crystal, space group, system, method, result
MoReS4, P-6m2, -, PBEsol, mean density of states in a window of roughly ±0.2 eV centred on E_F 0.554 states/eV per atom
Mo3S8W, Imm2, -, rev-vdW-DF2, average volume per atom 17.9 Å³ per atom
Al2CuRu, P4/mmm, -2% biaxial strain in the (100) plane, PBE, mean density of states in a window of roughly ±0.2 eV centred on E_F 0.304 states/eV per atom; average band velocity magnitude at E_F 6.495 10⁵ m/s; strain-induced change in total energy 8.054 meV/atom; avg. in-plane stress (+ = tension) -4.866 GPa
Al4PAs3, Amm2, -, PBEsol, polycrystalline P-wave velocity 6.197 km s⁻¹; transverse sound velocity v_t of the polycrystalline aggregate 3.477 km s⁻¹; Debye characteristic temperature from elastic data 409.8 K